Simulation summary

At the r2SCAN level, La3Ir7Pt2 (#12) shows a lattice constant a of 9.325 angstrom, a unit cell dimension b of 5.385 angstrom and a c of 9.423 angstrom.

At the r2SCAN level, Sn substituting for Al (SnAl) in La2PtAl3 (#166) (1 in 12) shows a lattice constant a of 5.710 angstrom, a c of 13.67 angstrom, a mean distance between the dopant and its 6 nearest neighbours of 2.958 angstrom and a per-atom volume change ΔV/V_0 of 1.661 %.